Simulation summary

## F⁻ production by DEA to gas-phase VOF with VO as the neutral fragment
CCSD(T)//ωB97X-D3(BJ) results
remark: not checked against measurements; some of this molecule's thresholds have a large triples correction
thermochemical threshold E$_{th}$(0 K): 2.40 eV

## gas-phase dissociative electron attachment e⁻ + Mo(MeCp)(CO)2 → Mo(CO)2⁻ + MeCp
PBE0-D3(BJ)//ωB97X-D3(BJ) results
remark: not checked against measurements
thermochemical threshold E$_{th}$(0 K): 3.00 eV

## Si(O)H + Br⁺ + 2e⁻ channel in the electron ionization of gas-phase Si(O)HBr
PBE0-D3(BJ)//ωB97X-D3(BJ) results
remark: not checked against measurements
thermochemical threshold E$_{th}$(0 K): 15.47 eV

## gas-phase dissociative ionization e⁻ + GeCp2 → GeCp⁺ + Cp + 2 e⁻
r2SCAN-D4//ωB97X-D3(BJ) results
remark: not checked against measurements
thermochemical threshold E$_{th}$(0 K): 7.77 eV

## the gas-phase dissociative ionization e⁻ + AlCl2(OSiMe3) → AlCl2 + OSiMe3⁺ (rearranged) + 2 e⁻
r2SCAN-D4//ωB97X-D3(BJ) results
remark: not checked against measurements
thermochemical threshold E$_{th}$(0 K): 11.57 eV

## fragmentation of gaseous Pt(CO) into Pt⁻ and CO upon electron attachment
ωB97M-V//ωB97X-D3(BJ) results
remark: not checked against measurements; includes a large, rough spin-orbit shift
thermochemical threshold E$_{th}$(0 K): 0.79 eV

## the gas-phase dissociative ionization e⁻ + Zn(SiMe3) → Zn + SiMe3⁺ + 2 e⁻
PBE0-D3(BJ)//ωB97X-D3(BJ) results
remark: not checked against measurements
thermochemical threshold E$_{th}$(0 K): 6.88 eV

## electron-impact production of Br⁺ from gaseous WBr with neutral W and 2 free electrons in the final state
r2SCAN-D4//ωB97X-D3(BJ) results
remark: not checked against measurements; includes a large, rough spin-orbit shift; a ground state's spin is unsure
thermochemical threshold E$_{th}$(0 K): 15.45 eV

## ion-pair production in the gas phase (e + CFI$_2$ → CFI⁺ + I⁻ + e)
ωB97M-V//ωB97X-D3(BJ) results
remark: not checked against measurements
thermochemical threshold E$_{th}$(0 K): 7.74 eV

## the gas-phase dissociative electron attachment e⁻ + In(OEt)3 → In(OEt)2 + OEt⁻
ωB97M-V//ωB97X-D3(BJ) results
remark: not checked against measurements
thermochemical threshold E$_{th}$(0 K): 1.37 eV

## the gas-phase dissociative electron attachment e⁻ + ReOCl → ReCl⁻ + O
PBE0-D3(BJ)//ωB97X-D3(BJ) results
remark: not checked against measurements; includes a large, rough spin-orbit shift
thermochemical threshold E$_{th}$(0 K): 5.02 eV

## gas-phase dissociative ionization e⁻ + HfCp(NH2) → HfCp⁺ + NH2 + 2 e⁻
PBE0-D3(BJ)//ωB97X-D3(BJ) results
remark: not checked against measurements; a ground state's spin is unsure
thermochemical threshold E$_{th}$(0 K): 10.32 eV

## the gas-phase dissociative ionization e⁻ + Pt(C2H4)(CO)3 → Pt(C2H4)(CO)2 + CO⁺ + 2 e⁻
r2SCAN-D4//ωB97X-D3(BJ) results
remark: not checked against measurements
thermochemical threshold E$_{th}$(0 K): 14.23 eV

## gas-phase dissociative electron attachment e⁻ + TiEt → Ti⁻ + C2H5
B2GP-PLYP-D3(BJ)//ωB97X-D3(BJ) results
remark: not checked against measurements
thermochemical threshold E$_{th}$(0 K): 1.85 eV

## gas-phase dissociative electron attachment e⁻ + GeHEt3 → GeHEt2 + C2H5⁻
PBE0-D3(BJ)//ωB97X-D3(BJ) results
remark: not checked against measurements
thermochemical threshold E$_{th}$(0 K): 3.50 eV

## electron-impact cracking of CF$_3$CHO gas to CF$_2$CHO⁺ + F + 2e⁻, parent molecule: trifluoroacetaldehyde
CCSD(T)//ωB97X-D3(BJ) results
thermochemical threshold E$_{th}$(0 K): 14.04 eV

## Cl atom elimination upon electron attachment to isolated AlCl2(OH2) yielding AlCl(OH2)⁻ as fragments held weakly together
B2GP-PLYP-D3(BJ)//ωB97X-D3(BJ) results
remark: not checked against measurements
thermochemical threshold E$_{th}$(0 K): 3.30 eV

## gas-phase dissociative ionization e⁻ + Sn(NHMe)4 → Sn(NHMe)3 + NHMe⁺ (rearranged) + 2 e⁻
ωB97M-V//ωB97X-D3(BJ) results
remark: not checked against measurements
thermochemical threshold E$_{th}$(0 K): 8.68 eV

## the gas-phase dissociative electron attachment e⁻ + SiFBr2 → SiBr2⁻ + F
r2SCAN-D4//ωB97X-D3(BJ) results
remark: not checked against measurements
thermochemical threshold E$_{th}$(0 K): 3.29 eV

## gas-phase dissociative electron attachment e⁻ + Zr(vinyl)(OMe)3 → Zr(vinyl)(OMe)2 + OCH3⁻
r2SCAN-D4//ωB97X-D3(BJ) results
remark: not checked against measurements
thermochemical threshold E$_{th}$(0 K): 3.28 eV

## gas-phase dissociative ionization e⁻ + GeMe3(NH2) → GeMe3⁺ + NH2 + 2 e⁻
ωB97M-V//ωB97X-D3(BJ) results
remark: not checked against measurements
thermochemical threshold E$_{th}$(0 K): 10.02 eV

## ion-pair production in the gas phase (e + FeH$_2$(CO)$_4$ → FeH(CO)$_4$⁺ + H⁻ + e)
r2SCAN-D4//ωB97X-D3(BJ) results
remark: not checked against measurements; the double hybrid and the other functionals disagree
thermochemical threshold E$_{th}$(0 K): 10.50 eV

## electron-impact cracking of IrO$_2$I gas to IrOI⁺ + O + 2e⁻
CCSD(T)//ωB97X-D3(BJ) results
remark: not checked against measurements; some of this molecule's thresholds have a large triples correction; a ground state's spin is unsure
thermochemical threshold E$_{th}$(0 K): 14.64 eV

## the gas-phase dissociative electron attachment e⁻ + MoBr2(CO)4 → MoBr2(CO)3⁻ + CO
r2SCAN-D4//ωB97X-D3(BJ) results
remark: not checked against measurements
thermochemical threshold E$_{th}$(0 K): -2.28 eV

## gas-phase dissociative ionization e⁻ + MnMe(CO)3 → MnMe(CO)2 + CO⁺ + 2 e⁻
B2GP-PLYP-D3(BJ)//ωB97X-D3(BJ) results
remark: not checked against measurements; a ground state's spin is unsure; spin-contaminated
thermochemical threshold E$_{th}$(0 K): 15.95 eV

## the gas-phase ion-pair formation e⁻ + SnMe(NH2) → Sn(NH2)⁺ + CH3⁻ + e⁻
CCSD(T)//ωB97X-D3(BJ) results
remark: not checked against measurements
thermochemical threshold E$_{th}$(0 K): 9.02 eV

## gas-phase dissociative ionization e⁻ + Si(NMe2)(OEt) → Si(OEt)⁺ + NMe2 + 2 e⁻
B2GP-PLYP-D3(BJ)//ωB97X-D3(BJ) results
remark: not checked against measurements
thermochemical threshold E$_{th}$(0 K): 9.98 eV

## gas-phase dissociative electron attachment e⁻ + InHEt2 → InHEt + C2H5⁻
ωB97M-V//ωB97X-D3(BJ) results
remark: not checked against measurements
thermochemical threshold E$_{th}$(0 K): 2.72 eV

## ion-pair production in the gas phase (e + BHCl$_2$ → BHCl⁺ + Cl⁻ + e)
PBE0-D3(BJ)//ωB97X-D3(BJ) results
remark: not checked against measurements
thermochemical threshold E$_{th}$(0 K): 9.35 eV

## gas-phase dissociative ionization e⁻ + ReMe4 → ReMe3⁺ + CH3 + 2 e⁻
ωB97M-V//ωB97X-D3(BJ) results
remark: not checked against measurements
thermochemical threshold E$_{th}$(0 K): 9.25 eV

## gas-phase dissociative ionization e⁻ + Ti(OMe)4(OH2) → Ti(OMe)4⁺ + H2O + 2 e⁻
ωB97M-V//ωB97X-D3(BJ) results
remark: not checked against measurements
thermochemical threshold E$_{th}$(0 K): 9.19 eV

## Cl⁻ production by DEA to gas-phase NbF$_4$Cl with NbF$_4$ as the neutral fragment
ωB97M-V//ωB97X-D3(BJ) results
remark: not checked against measurements
thermochemical threshold E$_{th}$(0 K): -0.06 eV